Computed values

HISS predicts that the (1 1 0) K3NbSe2Te2 surface (Fmm2) (slab thickness = 20.2 Å) has a calculated band gap Eg of 2.33 eV.
r²SCAN gives a neutral Al interstitial in NbPd5Al (P4/mmm) (28-atom cell) a max. displacement of host atoms of 0.072 Å.
SCAN predicts that S(I) in PbFCl-type BaFI (25% S doping) has a cell spin magnetic moment of 1 μB and a max. atomic spin moment ms of 0.523 μB.
HSE predicts that BaCaZnBi2 (Cmc21) has a calculated Eg (direct) of 0.467 eV.
MACE-MPA-0 (machine-learned potential) predicts that Rb2TcBr2I4 (C2/m) has a formation energy of -1.02 eV per atom.
r²SCAN predicts that Vac(Si)⁰ (site 1 of 2) in SnGe3Si (Imm2) (30-atom supercell) has a near-Fermi-level density of states (DOS, window half-width ≈ 0.4 eV) of 0.185 states/eV per atom.
GGA-PBEsol gives La2Pd4InSi3 (P-4m2) a near-Fermi-level density of states (DOS, window half-width ≈ 0.4 eV) of 0.574 states/eV per atom.
GGA-PBEsol gives Ba substituting for Ta in Ta (Im-3m) (1 in 32) a substitution energy of 4.12 eV.